Simulation summary

Formula  Case  Theory  Remark  Molecular ΔE<sub>ads</sub> (negative for binding) [eV]
bare Cu(111)  (cyclopentadienyl)tris(dimethylamido)hafnium adsorbed on a full inhibitor layer of butanoic acid (bound by nPrCOOH → C4H7O2* + ½ H2; 6.1 per nm²), less one molecule per cell,, 1.48 nm² cell  optB88-vdW//r2SCAN+rVV10  not checked against measurements  -0.83
clean TiN(100)  TiI4 adsorbed on a full inhibitor layer of aniline (bound by aniline → C6H6N* + ½ H2; 4.5 per nm²), cell footprint 1.78 nm²  r2SCAN+rVV10  not checked against measurements  -0.53
Mo(110)-(2×1)-O (0.5 ML, threefold hollow sites)  bis(ethylcyclopentadienyl)ruthenium adsorbed on a full inhibitor layer of aniline (bound by aniline → C6H6N* + ½ H2; 3.9 per nm²), cell footprint 1.82 nm²  rev-vdW-DF2//r2SCAN+rVV10  not checked against measurements  -0.60
amorphous SiO2 with 4.1 OH per nm²  bis(N,N'-diisopropylacetamidinato)cobalt adsorbed on a full inhibitor layer of (dimethylamino)trimethylsilane (bound by SiMe3(NMe2) + H* → SiC3H9* + C2H7N; 2.8 per nm²), 1.45 nm² cell  HSE06-D3(BJ)//r2SCAN+rVV10  not checked against measurements; one patch of a glass that a learned potential made; the slab has a lower form  -0.86
a-HfO<sub>2</sub> with an OH site density of 6.7 sites/nm²  (cyclopentadienyl)tris(dimethylamido)hafnium adsorbed on a full inhibitor layer of 1-octanethiol (bound by OctSH + OH* → C8H17S* + H2O; 4.2 per nm²), less one molecule per cell,, cell footprint 1.19 nm²  r2SCAN+rVV10  not checked against measurements; one patch of a glass that a learned potential made  -0.90
amorphous Al2O3 with 7.2 OH per nm²  H2 adsorbed on a full inhibitor layer of butyl(dimethylamino)dimethylsilane (bound by SiMe2(nBu)(NMe2) + H* → SiC6H15* + C2H7N; 2.7 per nm²), 1.11 nm² cell  rev-vdW-DF2//r2SCAN+rVV10  r2SCAN+rVV10 missed its lab check on layers' densities and losses; one patch of a glass that a learned potential made; the slab has a lower form  -0.05
bare Pt(111) slab  tetrakis(dimethylamido)hafnium adsorbed on a full inhibitor layer of butylphosphonic acid (bound by BuPO3H2 → PC4H10O3* + ½ H2; 4.8 per nm²), less one molecule per cell,, cell footprint 1.67 nm²  optB88-vdW//r2SCAN+rVV10  not checked against measurements; the reference layer relaxed to a lower form  -1.52
native cobalt oxide, modelled as wurtzite CoO(0001) with 5.7 bridging OH/nm²  (1-ethyl-1,4-cyclohexadiene)(ethylbenzene)ruthenium adsorbed, cell footprint 1.40 nm²  r2SCAN+rVV10  not checked against measurements; crowded by its periodic images  -1.07
bare Ru(0001) slab  tricarbonyl(trimethylenemethane)ruthenium adsorbed on a full inhibitor layer of butylamine (bound by BuNH2 → C4H10N* + ½ H2; 2.5 per nm²), cell footprint 1.57 nm²  r2SCAN+rVV10  not checked against measurements; it binds more strongly between the inhibitors  -0.63
β-Si3N4(0001) with 6.0 OH and 6.0 NH per nm², carrying the product of O-H* + Ru(PhEt)(Et-chd) → O-Ru(PhEt)(Et-chd·H)*  H2 adsorbed, cell footprint 1.50 nm²  optB88-vdW//r2SCAN+rVV10  not checked against measurements; the slab has a lower form  -0.13
Ru(EtCp)(NC4H4)-exposed amorphous TiO<sub>2</sub> (4.1 OH·nm⁻²) carrying O-Ru(EtCp)* from reaction with O-H*, with pyrrole released  H2 adsorbed, cell footprint 1.46 nm²  r2SCAN+rVV10  not checked against measurements; one patch of a glass that a learned potential made  -0.29
W native oxide, modeled as a-WO<sub>3</sub> with 4.1 OH/nm²  H2 adsorbed on a full inhibitor layer of butylphosphonic acid (bound by BuPO3H2 + OH* → PC4H10O3* + H2O; 1.4 per nm²), cell footprint 1.46 nm²  r2SCAN+rVV10  this method missed its lab check on layers' densities and losses; one patch of a glass that a learned potential made  -0.10